- an O vacancy with added 2 F near the interface of amorphous Al2O3 on β-Ga2O3(-201), 1.1 Å into the amorphous Al2O3 from interface 1: HISS (remark: one site in one model; shallow levels aren't counted) stable charge across the gap of β-Ga2O3 0.00 e